Computed values

NiPtCoFe (P2/m), (100) in-plane biaxial strain of +2%, no out-of-plane cell relaxation
functional: PBEsol
density of states within about 0.2 eV of the Fermi energy: 0.890 states/eV per atom
⟨vF⟩: 3.221 10⁵ m/s
spin polarization near EF: -57.16 %
largest local magnetic moment (spin contribution): 2.902 Bohr magnetons
average in-plane stress (tensile positive): 9.870 GPa